{"compound": "amorphous InGaZnO4 (cooled at 3 K/ps)", "system": "O atom (bonded to 1 In, 1 Ga and 2 Zn at 1.91 to 2.13 Å), defect-free, quenched sample 1", "method": "r2SCAN meta-GGA", "remark": "such values missed their lab check; a learned potential made the glass", "¹⁷O quadrupole coupling constant (C_Q) [MHz]": -2.90, "asymmetry parameter η of the electric field gradient tensor": 0.39}